Computed values

[HISS] wurtzite GaN, iron–hydrogen defect pair (Fe(Ga)–H(i)), spin state with total moment 5 μB for defect charge +1 and 4 μB for defect charge 0, metastable form of the defect at charge 0 (remark: a lower electronic state was found; such barriers missed their lab check, and real ones can be far lower): Marcus capture barrier (electron capture at charge +1) = 0.68 eV, classical capture barrier from the configuration-coordinate curves (hole capture at charge 0) = 0.42 eV, Marcus capture barrier (hole capture at charge 0) = 0.14 eV
[HSE06-D3(BJ)//r2SCAN+rVV10] GaF3(01-12) carrying one additional GaF3 formula unit, reaction Ga* + PMe3(g) → Ga(PMe3)* at the added Ga atom (originally bonded to 6 F), lateral cell area of 2.01 nm² (remark: not checked against measurements; a state may be metastable): reaction energy of the ligand's uptake = -2.14 eV
[HSE06-D3(BJ)//r2SCAN+rVV10 with a ωB97M-V cluster correction] β-Si3N4(0001) surface with 6.0 NH2 groups and 6.0 NH groups per nm², etch step (*N)2(*NH)Si(CF3) + HCl(g) → (*N)2(*NH)SiCl + CHF3(g) (HCl replacing CF3), periodic slab with a lateral area of 1.50 nm² (remark: r2SCAN+rVV10 missed its lab check on barriers; a higher saddle may lie on the way; a proton is already shared or passed in the adsorbed state): activation barrier (from the adsorbed state) = 3.24 eV
[LAK on r2SCAN geometries] a-In-Zn-O (cation ratio In:Zn = 2:1), O atom (bonded to 1 In and 3 Zn; to 2 In and 2 Zn without the defect; 3.23 Å from the defect) at interstitial H (charge -1; as H on metal; nearest metals Zn at 1.7 Å, In at 1.9 Å, Zn at 2.8 Å, Zn at 3.0 Å and Zn at 3.4 Å) (remark: such values missed their lab check; a learned potential made the glass; usually not the lowest form at this charge; includes a lasting rearrangement of the glass; the sign means little, as η is near 1): quadrupole coupling C_Q of ¹⁷O = 1.89 MHz
[a mean-field microkinetic model on rev-vdW-DF2 (worse than guessing on published processes)] thermal atomic layer deposition of copper on Cu(111) from Cu(hfac)(cod) and Zn(C2H5)2, dosed in that order, doses: 10 Pa for 2 s then 100 Pa for 10 s, with 5 s purges, cod: 1,5-cyclooctadiene, hfac: hexafluoroacetylacetonate (remark: this model missed its lab check; the precursor already loosens a ligand as it lands; the model has no sink for the precursor's carbon, so any that stays limits growth; self-limited growth, with solid C favoured): net Cu growth per cycle (200 °C) = 7.7 atoms/nm², net Cu growth per cycle (300 °C) = 6.6 atoms/nm², net Cu growth per cycle (400 °C) = 3.4 atoms/nm²
[r2SCAN+rVV10 with HSE06 band edges] galena (PbS) (Fm-3m, No. 225), interstitial lithium, under the most favourable growth conditions for the dopant, Δμ_Li = -1.6 eV relative to the elemental phase (remark: a lower state may be missing; not checked against measurements): formation energy with Fermi level at valence band top (charge +1) = 0.37 eV, formation energy with Fermi level in mid gap = 0.77 eV
[HSE06] C-type O3Y2, substitutional zinc on the yttrium site, charge 0, spin 1/2, on the Y site with 6 O at a mean 2.28 Å, about C1 symmetry, nucleus: Y with 6 O at 2.22 to 2.33 Å, 2.33 Å from the atom with the most spin (remark: a lower, rearranged state exists): net spin on the atom (in its Voronoi cell) = -0.007 electrons, net s spin on the atom (in its PAW sphere) = -0.001 electrons, net p spin on the atom (in its PAW sphere) = -0.005 electrons, net d spin on the atom (in its PAW sphere) = -0.008 electrons
[r2SCAN+rVV10] free-standing ZrO2 slab (parent phase: monoclinic P21/c, orientation: (-111), cation layers: 6), 2 substitutional La (surface-layer Zr site) and 1 V_O per 44 Å² supercell, clean slab (remark: not checked against measurements): mean change on doping in the bond vectors of cation layer 1 (counted from the face near the dopants) = 0.54 Å, mean change on doping in the bond vectors of cation layer 2 (counted from the face near the dopants) = 0.09 Å, mean change on doping in the bond vectors of cation layer 3 (counted from the face near the dopants) = 0.02 Å, mean change on doping in the bond vectors of cation layer 4 (counted from the face near the dopants) = 0.01 Å, mean change on doping in the bond vectors of cation layer 5 (counted from the face near the dopants) = 0.00 Å, mean change on doping in the bond vectors of cation layer 6 (counted from the face near the dopants) = 0.00 Å
[RPBE on r2SCAN geometries] IrO2 (P42/mnm, No. 136), substitutional platinum on the oxygen site (remark: not checked against measurements): solution energy (against bulk Pt and O2) = 5.96 eV
[r2SCAN+rVV10//rev-vdW-DF2] reaction cyclo[CCHCHCHCH]* → cyclo[CCCHCHCH]* + H* on Mo/N-terminated β-Mo2N(001) (remark: the same calculation in rev-vdW-DF2 missed its lab check): activation barrier from the adsorbed reactant = 0.59 eV
[r2SCAN on r2SCAN+rVV10 geometries] (001)-oriented monoclinic HfO2 after surface hydroxylation (7.6 × 10¹⁴ OH/cm² in bridging sites), surface O atom (bonded to 2 Hf, and to Ti of the adsorbate; 0.8 Å below the adsorbate-free surface's top heavy atom; one of 2 alike) beside the adsorbed product of the step O-H* + Ti(OiPr)4 → O-Ti(OiPr)3* + iPrOH, at a coverage of 0.95/nm² (remark: the product may have lower forms): Bader charge of O (ground state) = -1.28 e, Bader charge of O (with the core hole, counting its charge) = -0.79 e, range of the initial-state O 1s shifts over the like atoms (highest less lowest) = 0.19 eV
[GGA-PBEsol] a single Ni adatom on monolayer WS2 (remark: the same calculation in r2SCAN+rVV10 missed its lab check on metal adatoms): adsorption energy from the free atom (negative if bound) = -3.805 eV